A 2D sheet of NbSSe was studied in DFT-PBE, where its lowest optical phonon at the zone centre (negative if imaginary) equals 151.8 cm⁻¹.

In the lab, GaS (P63/mmc) shows an electronic permittivity of 6.7 (hexagonal, in the basal plane) and a refractive index of 2.715 (at 633 nm). Within PBE+D3(BJ), hexagonal GaS is found to have a lowest optical phonon at the zone centre (negative if imaginary) of 20.89 cm⁻¹, a mean electronic relative permittivity of 6.499 and a long-wavelength refractive index (mean over directions) of 2.549.

HfZr3S8 (No. 38) was studied in SevenNet-0 (machine-learned potential), where its lowest optical phonon at the zone centre (negative if imaginary) equals 65.78 cm⁻¹.

AuAsS (No. 62) was studied in MACE-MPA-0 (machine-learned potential) (remark: doubtful: it relaxed to a cell whose proportions differ from the given one's by over 8%), where its lowest optical phonon at the zone centre (negative if imaginary) equals 19.59 cm⁻¹.

Within MACE-MPA-0 (machine-learned potential), HfZrGe2O8 (P2) is found to have a lowest optical phonon at the zone centre (negative if imaginary) of 106.3 cm⁻¹.

LiCa3MgB3N6 (No. 166) (+1.2% (0001) biaxial strain) was studied in DFT-r2SCAN, where its lowest optical phonon at the zone centre (negative if imaginary) equals 117.9 cm⁻¹, its mean electronic relative permittivity equals 4.139, its long-wavelength refractive index (mean over directions) equals 2.034 and its birefringence (extraordinary less ordinary index) equals -0.034.

Pb5Cl2Br8 (P4/n) (on the lattice of Ba5Cl2Br8) was studied in DFT-PBEsol, where its lowest optical phonon at the zone centre (negative if imaginary) equals -32.12 cm⁻¹.

Within PET-OMAD-S+D3(BJ) (machine-learned potential), AlBNP (No. 156) (5 GPa) is found to have a lowest optical phonon at the zone centre (negative if imaginary) of 160.0 cm⁻¹.

TiTaMo2 (No. 123) was studied in DFT-PBE, where its lowest optical phonon at the zone centre (negative if imaginary) equals 116.8 cm⁻¹.

MgCd2Se3 (No. 36) was studied in DFT-PBEsol, where its lowest optical phonon at the zone centre (negative if imaginary) equals 31.29 cm⁻¹.

Zn2SSe (P3m1) (+2% uniaxial strain along [11-20], other dimensions held) was studied in Stillinger-Weber (force field), where its lowest optical phonon at the zone centre (negative if imaginary) equals 97.27 cm⁻¹.

Within DFT-PBEsol, L12 NbCo3 (No. 221) is found to have a lowest optical phonon at the zone centre (negative if imaginary) of 191.4 cm⁻¹.